With r2SCAN+rVV10 shifted to the HSE06 gap, we obtain for triclinic C12H18O5 [P-1] a RI (long-wavelength limit) of 1.64, a high-frequency dielectric constant of 2.68, a 589 nm refractive index of 1.66, a long-wavelength Δn of 0.144, a Δn at 589 nm of 0.160 and a νd of 46.
With r2SCAN+U shifted to the HSE06 gap, we obtain for monoclinic AsMnO4 [P2_1/c] a RI (long-wavelength limit) of 1.95, a high-frequency dielectric constant of 3.81, a 589 nm refractive index of 2.02, a long-wavelength Δn of 0.087, a Δn at 589 nm of 0.093 and a νd of 16.
With r2SCAN+rVV10 shifted to the HSE06 gap, we obtain for monoclinic Cs3Np2Se6Y [C2/m] a RI (long-wavelength limit) of 2.33, a high-frequency dielectric constant of 5.42, a 589 nm refractive index of 2.62, a long-wavelength Δn of 0.238, a Δn at 589 nm of 0.520 and a threshold energy for direct absorption of 1 per micrometer of 1.83 eV.
Calculations on rhombohedral BaF6Ge [R-3] with r2SCAN shifted to the HSE06 gap yield a RI (long-wavelength limit) of 1.49, a high-frequency dielectric constant of 2.22, a 589 nm refractive index of 1.50, a long-wavelength Δn of 0.018, a Δn at 589 nm of 0.018 and a νd of 110.